Computed values

| compound | symmetry | theory | lowest optical phonon at the zone centre (negative if imaginary) [cm⁻¹] |
|---|---|---|---|
| MgSi₂ | P3̄m1, #164 | DFT (PBE) | 115.6 |